DFT results

intermetallic MnCo₄Pd (P2/m) | PBEsol | average DOS within approximately ±0.4 eV of the Fermi level: 1.058 states/eV per atom | spin polarisation near the Fermi level: -33.85 % | maximum local spin moment: 2.975 μB
intermetallic Ag₂Cu (P3m1), platinum-on-silver substitution (site 6 of 6), substituted fraction x = 1/24 | LDA | average DOS within approximately ±0.4 eV of the Fermi level: 0.280 states/eV per atom
intermetallic CoPt₃Ni₂ (Cmmm) | PBEsol | net spin moment: 0.71 μB per atom
In₇N₆As (P1), neutral missing indium atom (site 1 of 7), 28-site supercell, all Δμ = 0 relative to the elemental phases | LDA (remark: doubtful: it includes the strain energy of another functional's geometry) | ΔEf: 1.99 eV
A15 Fe (Pm-3n) | r2SCAN | net spin moment: 2.68 μB per atom; vs lab value: Fe (Im-3m): saturation moment per atom = 2.22 μB (ground state)
tantalum molybdenum rhenium selenide (TaMoReSe₆) (Cm), 2D sheet, 1 layer thick | r²SCAN+rVV10 | calculated band gap: 1.09 eV
AsSe₂ (C2/m) | rev-vdW-DF2 | hole effective mass mh* harmonically averaged over directions: 0.146 m_e
scandium tantalum niobium germanide (Sc₂TaNbGe₂), (001) surface slab, around 15 angstroms thick, outermost scandium swapped out for hafnium | HISS | calculated band gap: 0.00 eV
pyrite-type zinc peroxide, iridium-on-zinc substitution, substituted fraction x = 1/8 | N12 | cell spin magnetic moment: 0.999 μB | maximum local spin moment: 0.085 μB
MgCdHf2Ti2O10 (Cm) | r2SCAN (remark: doubtful) | electron band mass: 4.47 m_e
BaNiF₆ (barium hexafluoronickelate(IV)), (112̄0) surface slab, with a thickness of about 11 Å | optB88-vdW | electron affinity (EA): 7.26 eV
CaF2 (Fm-3m), (311) surface, 8.2 Å film | HISS | electron affinity (EA): 1.09 eV